Simulation summary

Q: What does r²SCAN give for Y2AsTe [R-3m]?
A: The electrical resistivity of a square nanowire 8 nm wide at room temperature (r2SCAN) is 42.5 uOhm cm.